Calculated properties

Crystal  Symmetry  System  Method  Remark  Result  measured
Pd3Hg  #139  -  r2SCAN with the RPA's correction  -  mean energy of a set of vacancies with the RPA's correction 1.40 eV  -
HfTa2Co2CuInSn2  #156  -  TASK  -  calculated excess of the least direct gap over the band gap in TASK 0.35 eV  -
NaY4GaS4  #87  -  GGA-PBEsol  -  shear modulus 39 GPa; Young's modulus 99 GPa  -
Ti6TaZn3Ga18  R-3  (0001) surface  r²SCAN  on (0001), with the saddle 0.17 eV below the gas  barrier to splitting gaseous H2 in r2SCAN 0 eV  -
HfZrCN  #123  -  r²SCAN  -  bulk modulus 257 GPa  -
Co3Rh2Pd4  #12  -  r²SCAN  -  largest atomic moment 2.26 μB; magnetisation 0.94 T; size of the spin polarisation at Fermi level 64 %; lead of parallel spins over the best other order 22 meV per magnetic atom  -
MgHgAl  P-3m1  (10-10) surface  r²SCAN  -  work function 3.81 eV  -
ordered MgIn0.2Al1.8Te4  #82  (120) surface  r2SCAN+rVV10  -  surface energy 0.59 J/m2  -
ordered Hg0.2Zn0.8Te0.2Se0.8  #44  -  r2SCAN+rVV10  -  bulk modulus 61 GPa  -
Ag2GeO3  #19  -  HISS  -  calculated band gap by HISS 2.04 eV; calculated excess of the least direct gap over the band gap by HISS 0.00 eV  Ag2GeO3 (phase not stated): band gap 1.8 eV
Hf2GeTe2  #166  -  r²SCAN  -  calculated band gap 0.00 eV  -
SbC2N2F5  Cmcm  (201) surface  r2SCAN+rVV10  -  surface energy 0.14 J/m2  -
K2MoO(O2)F4  #36  -  r2SCAN+rVV10  -  formation energy -2.46 eV/atom  -
AlPoI  Pmn21  -  HSE  -  calculated band gap 2.76 eV  -
CsHf2N3  #164  -  r²SCAN  -  shear modulus 80 GPa; Young's modulus 201 GPa  -
ordered K0.5Na0.5NbO3  #99  (221) surface  r²SCAN  -  surface energy 1.06 J/m2  -
K3Mg2F7  #139  -  r2SCAN+rVV10  -  density 3.04 g/cm³; energy above competing phases 0 meV/atom; cohesive energy 4.57 eV/atom  -
Ti3C2As  #194  -  r²SCAN  -  density 5.51 g/cm³; energy above competing phases -5 meV/atom; cohesive energy 6.37 eV/atom; states at Fermi level 0.57 per eV per atom  -
TaVO4  I41md  -  r2SCAN+rVV10  -  largest atomic moment 1.50 μB; magnetisation 0.35 T; lead of parallel spins over the best other order 10 meV per magnetic atom  -
La2SnSb2Te2Se  #129  (001) surface  r2SCAN+rVV10  -  work function 4.56 eV  -
CdI2-type SnSe2  -  (0001) surface  r2SCAN+rVV10  -  ionization energy 6.33 eV  -
Ba6Mn5V2O3(PO4)(P2O7)5  P1  -  r2SCAN+U  the magnetic order is undecided  net magnetic moment 0.03 μB/atom  -
SrGeO3  #2  -  r²SCAN  -  elongation of the equilibrium shape 1.41; flatness of the equilibrium shape 1.56; share of the equilibrium shape on its main form of face 39 %; mean surface energy of the equilibrium shape 0.67 J/m²; formation energy of a 5 nm particle -2.433 eV per atom; sphericity of the equilibrium shape 0.85  -
Ba2BiGaO6  #225  -  r²SCAN  -  density 7.75 g/cm³; energy above competing phases 5 meV/atom; cohesive energy 4.79 eV/atom  -